MACE-MPA-0 (machine-learned potential) run on CaAg4As2 in R-3m finished: elastic stiffness coefficient c44 = 19.13 GPa